First-principles data

Within r2SCAN+rVV10 shifted to the HSE06 gap, Tl$_{3}$PmBi$_{2}$S$_{6}$ (No. 12) is found to have a n(0) of 3.17, an ion-clamped dielectric constant of 10.0, an index of refraction n for 589 nm light of 3.84, a long-wavelength birefringence of 0.032, a birefringence (λ = 589 nm) of 0.037 and a threshold energy for direct absorption of 1 per micrometer of 2.11 eV.
Sr2TeO5 (Cmcm) was studied in r2SCAN shifted to the HSE06 gap, where its n(0) equals 1.76, its ion-clamped dielectric constant equals 3.09, its index of refraction n for 589 nm light equals 1.79, its long-wavelength birefringence equals 0.010, its birefringence (λ = 589 nm) equals 0.014 and its Abbe coefficient equals 38.
Within r2SCAN shifted to the HSE06 gap, KGeIO6 (P312) is found to have a n(0) of 1.73, an ion-clamped dielectric constant of 2.99, an index of refraction n for 589 nm light of 1.75, a long-wavelength birefringence of 0.068, a birefringence (λ = 589 nm) of 0.074 and an Abbe coefficient of 43.
Sr(ClO$_{4}$)$_{2}$·4H$_{2}$O (No. 2) was studied in r2SCAN+rVV10 shifted to the HSE06 gap, where its n(0) equals 1.54, its ion-clamped dielectric constant equals 2.38, its index of refraction n for 589 nm light equals 1.55, its long-wavelength birefringence equals 0.015, its birefringence (λ = 589 nm) equals 0.015 and its Abbe coefficient equals 81.
Within r2SCAN+U+rVV10 shifted to the HSE06 gap, Ni$_{2}$Ge(BO$_{3}$)$_{2}$ (No. 148) is found to have a n(0) of 2.02, an ion-clamped dielectric constant of 4.09, an index of refraction n for 589 nm light of 2.08, a long-wavelength birefringence of 0.015, a birefringence (λ = 589 nm) of 0.021 and an Abbe coefficient of 25.
Na$_{2}$Cu(NO$_{3}$)$_{4}$ (No. 14) was studied in r2SCAN shifted to the HSE06 gap, where its n(0) equals 1.59, its ion-clamped dielectric constant equals 2.53, its index of refraction n for 589 nm light equals 1.61, its long-wavelength birefringence equals 0.071, its birefringence (λ = 589 nm) equals 0.075 and its Abbe coefficient equals 36.
Zn$_{2}$InPN$_{4}$ (No. 31) was studied in r2SCAN shifted to the HSE06 gap, where its n(0) equals 2.22, its ion-clamped dielectric constant equals 4.94, its index of refraction n for 589 nm light equals 2.29, its long-wavelength birefringence equals 0.043, its birefringence (λ = 589 nm) equals 0.053 and its Abbe coefficient equals 24.
Cs$_{3}$Tl$_{3}$CaCl$_{8}$ (No. 166) was studied in r2SCAN+rVV10 shifted to the HSE06 gap, where its n(0) equals 1.72, its ion-clamped dielectric constant equals 2.97, its index of refraction n for 589 nm light equals 1.76, its long-wavelength birefringence equals 0.015, its birefringence (λ = 589 nm) equals 0.017 and its Abbe coefficient equals 29.
KNaPaBr6 (P-31c) was studied in r2SCAN+rVV10 shifted to the HSE06 gap, where its n(0) equals 1.69, its ion-clamped dielectric constant equals 2.84, its index of refraction n for 589 nm light equals 1.71, its long-wavelength birefringence equals 0.005, its birefringence (λ = 589 nm) equals 0.006 and its Abbe coefficient equals 39.
Cd$_{2}$PCl$_{2}$ (No. 14) was studied in r2SCAN shifted to the HSE06 gap, where its n(0) equals 2.25, its ion-clamped dielectric constant equals 5.04, its index of refraction n for 589 nm light equals 2.37, its long-wavelength birefringence equals 0.027, its birefringence (λ = 589 nm) equals 0.011 and its threshold energy for direct absorption of 1 per micrometer equals 3.15 eV.
Ag3VO4 (Pmn21) was studied in r2SCAN shifted to the HSE06 gap, where its n(0) equals 2.26, its ion-clamped dielectric constant equals 5.12, its index of refraction n for 589 nm light equals 2.40, its long-wavelength birefringence equals 0.075, its birefringence (λ = 589 nm) equals 0.107 and its threshold energy for direct absorption of 1 per micrometer equals 2.72 eV.
Within r2SCAN shifted to the HSE06 gap, LiNd$_{4}$AuO$_{8}$ (No. 65) is found to have a n(0) of 2.08, an ion-clamped dielectric constant of 4.31, an index of refraction n for 589 nm light of 2.12, a long-wavelength birefringence of 0.164, a birefringence (λ = 589 nm) of 0.185 and an Abbe coefficient of 33.